{"formula": "gaseous CrCl", "case": "name: chromium monochloride", "xc": "ωB97M-V without VV10//ωB97X-D3(BJ)", "dipole moment [D]": 5.62}
{"formula": "MgO", "sg": "Fm-3m", "case": "Ni on Mg's site", "xc": "DD-RSH-CAM", "remark": "less sure for a partly filled d or f shell; the host's gap may be too wide; this method missed its lab check", "transition level above valence band (+2/+1) [eV]": 0.30, "transition level below conduction band (+2/+1) [eV]": 8.22, "transition level above valence band (+1/0) [eV]": 1.82, "transition level below conduction band (+1/0) [eV]": 6.70, "transition level above valence band (0/-1) [eV]": 7.96, "transition level below conduction band (0/-1) [eV]": 0.57}
{"formula": "aqueous-phase silicon–carbon bond oxidation of Si(OSiH3)3-CH3 (a model cluster for a low-dielectric-constant organosilicate) with H2SO5 as the oxidant", "case": "3 further explicit waters, etchant at 1 mol/L, its parts already together, an alternative to the lowest path found, one-step oxidation", "xc": "ωB97M-V/C-PCM//B3LYP-D4", "remark": "this method missed its lab check; probably too high, as this functional overestimates saddles with a long O-O bond", "Gibbs energy barrier at 25 °C (largest rise from the reactants or any minimum reached first) [kJ/mol]": 197.2}
{"formula": "wurtzite AlN", "sg": "P63mc, #186", "case": "interstitial Cl atom (Cl_i), q = +1, w/o free-carrier scattering, directional avg.", "xc": "HSE06 (partly with r2SCAN force constants) + T-matrix and Boltzmann transport", "remark": "the same calculation in r2SCAN missed its lab check on dopants that give free carriers; the defect's scattering is probably a little low", "threshold defect concentration (lowering the lattice thermal conductivity at 300 K by 10%) [cm⁻³]": 3.6e+18, "threshold defect concentration (lowering the lattice thermal conductivity at 300 K by 50%) [cm⁻³]": 5.2e+19}
{"formula": "Ru_Si defect 4.4 Å beneath the Co/Si-terminated (100) surface of CoSi", "xc": "BEEF-vdW on rescaled rev-vdW-DF2 geometries", "remark": "the same calculation in rev-vdW-DF2 missed its lab check on pure metals; the clean slab may be magnetic", "substitution energy (Ru taken from solid Ru, Si returned to solid Si) [eV]": 2.68}
{"formula": "zinc-blende InP", "sg": "F-43m", "case": "Be on In's site, charge -1, no free-carrier scattering, 1e20 defects/cm³", "xc": "PBEsol (partly with r2SCAN force constants) + T-matrix and Boltzmann transport", "remark": "the same calculation in r2SCAN missed its lab check on dopants that give free carriers; the defect's scattering is probably a little low", "lattice thermal conductivity at 300 K (free paths limited by boundaries to 20 nm) [W/(m K)]": 3.46, "lattice thermal conductivity at 300 K (free paths limited by boundaries to 100 nm) [W/(m K)]": 7.51, "lattice thermal conductivity at 300 K (free paths limited by boundaries to 1000 nm) [W/(m K)]": 15.6}
{"formula": "4H-SiC", "case": "complex formed by a C monovacancy and an interstitial H atom (V_C–H_i), 4H polytype, charge 0, spin 1/2, on the quasi-cubic site of C, about Cs symmetry, nucleus: C with 4 Si at 1.88 to 1.90 Å, 1.9 Å from the atom with the most spin", "xc": "PBEsol on HSE06 geometries", "isotropic ¹³C hyperfine coupling a [MHz]": 25.5, "axial ¹³C hyperfine coupling b (A∥ = a + 2b) [MHz]": 3.94, "net spin on the atom (in its Voronoi cell) [electrons]": 0.048}
{"formula": "hydrogen-covered (100) face of Si0.5Ge0.5 (2×1 phase, one H bound to each dimer atom)", "case": "band of the symmetric Hf-Cl stretch of Cl bonded to Hf (one mode per cell) at the reacting site after the step Si-H* + HfCl4 → Si-HfCl3* + HCl, in-plane cell area of 1.2 nm²", "xc": "rev-vdW-DF2", "remark": "not checked against measurements; one random arrangement of the alloy; the product may have lower forms", "infrared intensity (per cell, field normal to the surface) [km/mol]": 9.3}
{"formula": "a single Mo adatom on Rh(111) under 3% of biaxial tension", "xc": "DFT (PBEsol)", "remark": "the same calculation in r2SCAN+rVV10 missed its lab check on metal adatoms", "adsorption energy from the free atom (negative if bound) [eV]": -6.052}
{"formula": "Cl interstitial in amorphous Ga2O3", "case": "where at charge -1 it settles as chloride, Cl forming 2.35 Å and 2.55 Å bonds to Ga, Fermi level at the bottom of the conduction band, ½Cl2 as the reference state", "xc": "HSE06 (relaxed in HSE06)", "remark": "a learned potential made the glass; not checked against measurements; one site in one model", "formation energy (charge -1) [eV]": -0.63}
{"formula": "α-In2Se3-structured Ga2S3 single layer", "case": "at -1% biaxial strain, uniform polarization reversal at fixed lattice, starting with the fourfold metal below and sixfold above, s is the path length over all atoms", "xc": "r2SCAN+rVV10", "remark": "not checked against measurements", "height of the middle anion above the metals' mean at s = 2.3 Å [Å]": -0.08, "height of the middle anion above the metals' mean at s = 2.62 Å [Å]": -0.16, "height of the middle anion above the metals' mean at s = 2.94 Å [Å]": -0.23, "height of the middle anion above the metals' mean at s = 3.26 Å [Å]": -0.28, "height of the middle anion above the metals' mean at s = 3.58 Å [Å]": -0.31, "height of the middle anion above the metals' mean at s = 3.92 Å [Å]": -0.32}
{"formula": "methylated amorphous SiO2 (a model of SiOCH), with 2.8 Si-CH3 and 1.4 OH per nm²", "case": "reaction O-H* + Ru(tmm)(CO)3 → O-Ru(CO)3(tmm·H)* (Ru(tmm)(CO)3 = tricarbonyl(trimethylenemethane)ruthenium) at a full inhibitor layer of benzoic acid (bound by PhCOOH + OH* → C7H5O2* + H2O; 0.7 per nm²), 1.45 nm² cell, gas at 10 Pa", "xc": "transition-state theory on rev-vdW-DF2//r2SCAN+rVV10", "remark": "not checked against measurements; one patch of a glass that a learned potential made; the product can fall back, so it assumes a further step that takes 1 s; the slab may have a lower form; with estimated vibrations", "log10 of the net rate per site in s⁻¹, ignoring competing reactions (150 °C)": -21.1, "log10 of the net rate per site in s⁻¹, ignoring competing reactions (250 °C)": -19.8, "log10 of the net rate per site in s⁻¹, ignoring competing reactions (350 °C)": -18.8}
{"formula": "fcc Ir", "sg": "Fm-3m, #225", "xc": "r2SCAN meta-GGA", "remark": "not checked against measurements", "Fermi surface area summed over both spins [Å⁻²]": 81.9, "mean Fermi velocity [×10⁵ m/s]": 8.87, "density of states at the Fermi level [states/(eV atom)]": 0.862}
{"formula": "β-Si3N4", "sg": "P63/m, #176", "case": "substitutional Re on the Si site (Re_Si), total magnetic moment 1 μB for q = +2 and 2 μB for q = +1", "xc": "HISS", "mass-weighted displacement ΔQ between the charge states (+2/+1) [amu^½ Å]": 2.02, "largest displacement of an atom between the charge states (+2/+1) [Å]": 0.12}
{"formula": "breakdown of CCHC(CC)CHCHCC* into CCHCCHCHCC* and C2* on an Ru(0001) surface carrying a preadsorbed O layer of 7.9 atoms per nm²", "case": "in-plane cell area 1.02 nm²", "xc": "harmonic transition-state theory on rev-vdW-DF2", "remark": "this method missed its lab check on clean surfaces' barriers; the layer rearranges into a higher form than its reference, and a lower one may exist", "log10 of the forward rate constant in s⁻¹ (200 °C)": -2.9, "log10 of the forward rate constant in s⁻¹ (300 °C)": 0.0, "log10 of the forward rate constant in s⁻¹ (400 °C)": 1.9, "log10 of the backward rate constant in s⁻¹ (300 °C, per site at unit coverages)": 5.9}
{"formula": "amorphous HfO2 at zero adsorbate coverage", "case": "reaction Hf(OCH3)* + CH3OH(g) → Hf(OCH3)2* + H* (on O) at a top Hf atom (originally bonded to 5 O), surface area of 1.19 nm² per cell", "xc": "r2SCAN+rVV10", "remark": "not checked against measurements; a state may be metastable; one patch of a glass that a learned potential made", "reaction energy of the ligand's uptake [eV]": -1.61}
{"formula": "one Re atom on defect-free freestanding single-layer InSe", "xc": "RPBE on r2SCAN+rVV10 geometries", "remark": "not checked against measurements; may not be converged", "barrier to pass through the sheet from its deepest site [eV]": 2.85}
{"formula": "atomic H adsorbed on clean Cu(110)", "case": "adsorbate loading of 0.93 per nm²", "xc": "rev-vdW-DF2", "shortest bond from adsorbate H to surface Cu [Å]": 1.65}
{"formula": "near-interface oxygen vacancy in a-Al2O3/a-InGaZn4O7", "case": "z = 1.4 Å into a-InGaZn4O7 (z = 0 at interface 2), bonding neighbors: 2 In, 2 Zn", "xc": "HSE06 hybrid DFT", "remark": "one site in one model", "net spin moment (charge state 0) [μB]": 0.00, "shortest distance across the vacancy, Zn-Zn (charge state 0) [Å]": 2.51}
{"formula": "gas-phase dissociative electron attachment e⁻ + AlMe2(CF3) → AlMe(CF3) + CH3⁻", "xc": "PBE0-D3(BJ)//ωB97X-D3(BJ)", "remark": "not checked against measurements", "thermochemical threshold energy at 0 K [eV]": 3.49}
{"formula": "H_i near the interface of Si0.75Ge0.25 pseudomorphically grown on Si(001)", "case": "d = 1.3 Å from interface 1 into Si0.75Ge0.25, q = +1: 2 Si neighbours, q = -1: 1 Si neighbours", "xc": "TASK", "remark": "one site in one model; its depth differs with its charge; the same calculation in HSE06 missed its lab check", "transition level above valence band of Si0.75Ge0.25 (+1/-1) [eV]": 0.41}
{"formula": "barium–hafnium neutral-atom pair in isolation", "case": "lowest-lying state found, measured from the free-atom dissociation limit", "xc": "scalar-relativistic PBE0", "remark": "not checked against measurements; lacks spin-orbit coupling, which matters here", "interaction energy (1.8 Å apart) [eV]": 12.20, "interaction energy (2 Å apart) [eV]": 4.994, "interaction energy (2.2 Å apart) [eV]": 1.537, "interaction energy (2.4 Å apart) [eV]": 0.122, "interaction energy (2.6 Å apart) [eV]": -0.558}
{"formula": "a-InGaZnO4 obtained at a quenching rate of 270 K ps⁻¹", "case": "In atom (neighbours O at 2.08, 2.15, 2.18 and 2.38 Å; nearest metal Ga at 2.99 Å; 1.13 Å from the defect) with the most spin in its sphere at an O vacancy (charge +1; the missing O was bonded to 2 In and 1 Ga; nearest metals In at 1.1 Å, In at 2.4 Å, Ga at 2.9 Å, Ga at 3.3 Å and Zn at 3.7 Å)", "xc": "HSE06 on r2SCAN geometries", "remark": "not checked against measurements; a learned potential made the glass; the structure isn't a minimum in HSE06; this method's Ga and In couplings were 30 to 70% too small in two measured radicals; the isotropic part lacks core polarization; this form is never the stable one in HSE06", "isotropic ¹¹⁵In hyperfine coupling [MHz]": 3365, "principal ¹¹⁵In hyperfine value (smallest in size) [MHz]": 3299, "principal ¹¹⁵In hyperfine value (middle in size) [MHz]": 3303, "principal ¹¹⁵In hyperfine value (largest in size) [MHz]": 3494}
{"formula": "the gas-phase reaction CoCp(vtms)(CO) → CoCp(CO) + SiMe3(vinyl)", "case": "vtms: vinyltrimethylsilane", "xc": "PBE0-D3(BJ)", "remark": "this method missed its lab check", "bond dissociation enthalpy at 298 K [kJ/mol]": 94.0, "reaction entropy at 298 K and 1 bar [J/(mol K)]": 212}
{"formula": "formation of CH3SiH2Si(CH3)2CH3 from Si(CH3)4 and SiH2 via gas-phase insertion", "xc": "ωB97M-V//ωB97X-D3(BJ)", "Eckart tunneling factor at the highest transition state (100 °C)": 1.1, "Eckart tunneling factor at the highest transition state (200 °C)": 1, "Eckart tunneling factor at the highest transition state (300 °C)": 1, "Eckart tunneling factor at the highest transition state (400 °C)": 1}
{"formula": "additional Ga atom in F-doped silica glass (SiOF) with 7% F", "case": "+3 charge state, Fermi level at the middle of the gap, averaged over supercells using the most stable site in each", "xc": "PBEsol on r2SCAN geometries", "remark": "not checked against measurements; the glass is a bond-switching model", "solution energy (against bulk Ga) [eV]": 7.35, "solution energy (against a free Ga atom) [eV]": 4.29}
{"formula": "Y-doped wurtzite Al0.75Sc0.25N with Y on 16.7% of cation sites", "case": "(0001)-oriented film at -3% epitaxial strain, biaxial, one Al28Sc12Y8N48 special quasirandom structure, uniform switching through the hexagonal layered (h-BN-type) phase", "xc": "r2SCAN+rVV10", "spontaneous polarization (half the charge switched along c) [μC/cm²]": 119.0, "mean travel of the anions relative to the cations [Å]": 1.223, "effective charge of an anion over its travel [e]": -2.92}
{"formula": "B–O cleavage of [B(OH)F2-OSiH3]⁻(aq) by OH⁻(aq) (borosilicate glass cluster model)", "case": "1 M etchant, +3 explicit H2O, dissociative route", "xc": "r2SCAN-D4/SMD//B3LYP-D4", "remark": "this method missed its lab check; continuum solvation is poor at so high a charge", "Gibbs energy of the reactant complex relative to the separated reactants (25 °C) [kJ/mol]": 25.2, "Gibbs energy of the first transition state relative to the separated reactants (B-O breaks, 25 °C) [kJ/mol]": 79.8, "Gibbs energy of the intermediate relative to the separated reactants (with the bond broken and nothing in its place, 25 °C) [kJ/mol]": 63.5, "Gibbs energy of the second transition state relative to the separated reactants (B-O forms and H transfer, 25 °C) [kJ/mol]": 80.7, "Gibbs energy of the product complex relative to the separated reactants (25 °C) [kJ/mol]": 3.3}
{"formula": "palladium–xenon neutral-atom pair in isolation", "case": "spin treatment: unrestricted, state: lowest found", "xc": "scalar-relativistic MP2", "remark": "unlike r2SCAN's", "net number of unpaired spins (0.5 Å apart)": 0.00}
{"formula": "B3 AlSb", "case": "substitutional O on the Sb site (O_Sb), q = -1, O displaced from the lattice site after relaxation", "xc": "r2SCAN meta-GGA", "on-site force constant of O (softest direction) [eV/Å²]": 4.2, "on-site force constant of O (intermediate direction) [eV/Å²]": 9.3, "on-site force constant of O (stiffest direction) [eV/Å²]": 14.1}
{"formula": "oxygen vacancy in amorphous indium–gallium–zinc oxide (In:Ga:Zn atomic ratio 5:1:3)", "xc": "HSE06 + transition-state theory with r2SCAN prefactors", "remark": "a learned potential made the glass; not checked against measurements", "standard deviation over samples of the activation energy of the defect's diffusivity (charge +2, 100 to 400 °C) [eV]": 0.23}
{"formula": "the aqueous cleavage of the Ge-Ge bond of GeH2(GeH3)-GeH3 (a cluster model of germanium) by HCl", "case": "3 further explicit waters, etchant at 1 mol/L, its parts already together, direct path with no adduct", "xc": "PBE0-D3(BJ)/SMD//B3LYP-D4", "remark": "this method missed its lab check; the change with temperature is unreliable; ωB97M-V's barriers for Ge and SiGe are far above those from measured etch rates", "log10 of the Eyring rate per bond in s⁻¹ (80 °C, 1 mol/L of preassociated etchant)": -9.6}